Calculated properties

wurtzite MgO (P63mc), neutral Cu interstitial, 36-atom cell, O-rich
functional: r2SCAN
defect formation energy: 5.80 eV

Nb2MoN3 (P-6m2), neutral Nb-on-Mo antisite, 24-atom cell, from the pure elements
functional: PBE
remark: doubtful: it includes the strain energy of another functional's geometry
defect formation energy: -2.01 eV

Al₉Nb₃Ti₄ (P4/mmm, no. 123), neutral vacant Nb site (Va(Nb)) (site 2 of 2), 32-atom simulation cell, with respect to the elemental phases
functional: PBEsol
defect formation energy: 1.86 eV

anti-rutile dititanium nitride, neutral vacant Ti site (Va(Ti)), 24-atom host supercell, N-rich regime
functional: PBE
defect formation energy: 1.71 eV